Computed values

GeHfO₃ [#38] was studied in PBEsol, where its atomic volume equals 13.6 Å³/atom.

KFe₂As₂ [#139] was studied in PBEsol, where its net magnetic moment μ equals 0.30 μB/atom.

AlBN₂ [#156] (-1.5% equibiaxial strain in (0001)) was studied in HSE06@PBE, where its calculated minimum direct energy gap equals 5.707 eV.

Ag3Cu9Sn4 [Pm] (+4.5% uniaxial strain along [001]) was studied in r2SCAN+D3(BJ), where its density of electronic states g(E) within roughly 0.4 eV on either side of the Fermi level equals 0.259 states/eV per atom.